Computed values

crystal & symmetry & system & functional & remark & result & expt. \\
\hline
Pt2PdSi4 & R-3m & Ag_Pt, substitution level 1/8 & HSE06 & doubtful: it includes the strain energy of another functional's geometry & energy of substitution 3.17 eV & - \\
Mn3Pt4Ni4 & Immm & - & r2SCAN & - & magnetization M 1.43 Bohr magnetons per atom & - \\
rutile-type ruthenium oxide & - & (110) surface plane, 12.6-Å-thick slab & r2SCAN & - & mean nearest-neighbour (NN) spacing 1.919 Å; film thickness (nucleus to nucleus) 11.93 Å; minimum distance between any two atoms 1.861 Å & - \\
CaYPt4In2 & P-6m2 & (11-20) surface, 11.3 Å film & BEEF-vdW & - & electron work function 4.11 eV & - \\
Sr3Ag2Zn2P4 & P-3m1 & As substituting for P (3-fold site), 1 in 12 & r2SCAN & - & cell parameter a 4.306 Å; c lattice constant 15.38 Å; average nearest-neighbor distance at the 3-coordinate dopant site 2.552 Å; change in average atomic volume 0.777 % & - \\
FeSi2 & Cmce & - & M08-SO & - & calculated largest energy gap near the Fermi level 3.752 eV; calculated gap between the highest occupied and lowest unoccupied levels 3.752 eV & band gap 0.85 eV (β, direct, approximate) \\
YIrPtSi2 & P4/nmm & (100) surface plane, 8.2-Å-thick slab & optB88-vdW & doubtful: it includes the strain energy of another functional's geometry & surface energy σ 1.83 J/m2 & - \\
CsRbMg2Bi2 & P4mm & - & r2SCAN & - & calculated largest energy gap near the Fermi level 0.866 eV; calculated gap between the highest occupied and lowest unoccupied levels 0.866 eV & - \\
Ca3NTe & R-3m & Br_Te, substitution level 1/7 & r2SCAN & - & cell parameter a 6.906 Å; c lattice constant 8.451 Å; change in average atomic volume 1.506 % & - \\
Cd2SnSe4 & I-42m & Br_Se, substitution level 1/20 & r2SCAN & - & calculated largest energy gap near the Fermi level 0.757 eV; calculated gap between the highest occupied and lowest unoccupied levels 0.341 eV & - \\
SrLa2Ag & P4mm & Na_Sr, substitution level 1/8 & r2SCAN & - & density of states N(E) averaged over approximately EF ± 0.4 eV 1.143 states/eV per atom & - \\
MgSb2P2O10 & P1 & Ge_P (site 1 of 2), substitution level 1/6 & optB88-vdW & doubtful: it includes the strain energy of another functional's geometry & energy of substitution 3.00 eV & - \\
Ti2Rh & Cmcm & - & r2SCAN & - & cell parameter a 3.112 Å; lattice constant b 13.36 Å; c lattice constant 4.390 Å; crystallographic density Dx 7.227 g/cc; mean nearest-neighbour (NN) spacing 2.674 Å; minimum distance between any two atoms 2.674 Å & Ti2Rh (phase not stated): density 6.76 g/cm³ \\
LuF3 (lutetium trifluoride) & Pm-3m & S_F, substitution level 1/24 & r2SCAN & doubtful & maximum local spin moment 0.744 μB & - \\
HfSe3 (hafnium triselenide) & P2_1/m & Pb_Se (site 2 of 3), substitution level 1/24 & PET-OMat-S (machine-learned potential) & doubtful: it includes the strain energy of another functional's geometry & energy of substitution 0.15 eV & - \\
Mg7InCu2Ga2 & I222 & small pair separation & HSE06 & doubtful: it includes the strain energy of another functional's geometry & energy of the pair relative to the two isolated defects 0.155 eV & - \\
InSnBr3 & R-3 & - & HSE06 & - & calculated band gap Eg 2.45 eV & - \\
Nb4MoGe3 & I4/mcm & (101) surface plane, 9.0-Å-thick slab & PBEsol & - & electron work function 4.19 eV & - \\
TiMnGaC & P6_3mc & - & PBEsol & - & cell parameter a 2.952 Å; c lattice constant 12.50 Å & - \\
Mo2N3 & Cm & (010) surface plane, 8.5-Å-thick slab & optB88-vdW & - & electron work function 4.51 eV & - \\
Sn3S5Se & - & P_S (site 2 of 2) in a sheet, substitution level 1/20 & HSE06 & doubtful: it includes the strain energy of another functional's geometry & energy of substitution 2.60 eV & - \\
Co2Pd2Ni & R3m & (11-20) surface plane, 3.9-Å-thick slab & HSE06 & doubtful: the run may have ended in a false, metastable or unconverged electronic or spin state & electron work function 4.30 eV & - \\
Sc3Ni2Ga & P4/mmm & - & PBEsol & - & density of states N(E) averaged over approximately EF ± 0.2 eV 0.662 states/eV per atom; shear modulus (VRH average) 52.41 GPa; Young's modulus (Voigt–Reuss–Hill average) 135.1 GPa; elastic stiffness c11 174.1 GPa; elastic stiffness c12 70.88 GPa; elastic stiffness c13 79.59 GPa & - \\
TaPt2 & I4/mmm & (110) surface, 11.9 Å film & rev-vdW-DF2 & - & electron work function 5.18 eV & - \\